Simulation summary

compound, space group, expt., functional, formation energy [eV atom⁻¹]
BaCaMgP2, Cmc2_1, -, r2SCAN+rVV10, -1.28
In7Te10, R32, -, r2SCAN+rVV10, -0.42
Er2CuGe4O12, P-1, -, DFT-r2SCAN, -2.31
ordered W0.5Mo0.5Se0.5S1.5, P3m1, -, r2SCAN+rVV10, -0.89
HgGeS, Pmmn, -, r2SCAN+rVV10, -0.12
olivine-type Li2ZnBr4, -, -, DFT-r2SCAN, -1.44
Ca4TbO(BO3)3, Cm, -, DFT-r2SCAN, -3.24
Pb(OH)Br, Pnma, -, DFT-r2SCAN, -1.18
CdAlBiTe, R3m, -, r2SCAN+rVV10, -0.25
Ba2SrTe3, P-3m1, -, r2SCAN+rVV10, -2.08
Sr3Sb2, P-3m1, -, r2SCAN+rVV10, -1.23
RuSiP3O11, R-3c, -, DFT-r2SCAN, -2.21
orthorhombic SnSe, Pnma, formation enthalpy = -86.4 kJ/mol, r2SCAN+rVV10, -0.48
PdIn6Ga2O8, Fm-3m, -, DFT-r2SCAN, -1.63
Ca2Ni9O13, C2/m, -, r2SCAN+U, -1.44
La2TeO6, P212121, -, DFT-r2SCAN, -2.74
Li2CaSiO4, I-42m, -, DFT-r2SCAN, -2.91
Y2Ti4O11, C2/c, -, DFT-r2SCAN, -3.54
LiTiO(AsO4), Pnma, -, DFT-r2SCAN, -2.34
Bi2Zr2O7, Fd-3m, -, DFT-r2SCAN, -2.55
CrVMo2O6, R3, -, r2SCAN+U, -2.16
stranskiite (CuZn2(AsO4)2), -, -, DFT-r2SCAN, -1.40
LiNbO3-type MnTiO3, -, MnTiO3 (R-3): formation enthalpy = -1355.6 kJ/mol (298 K), r2SCAN+U, -2.80
K2CuP4O12, Cc, -, DFT-r2SCAN, -2.23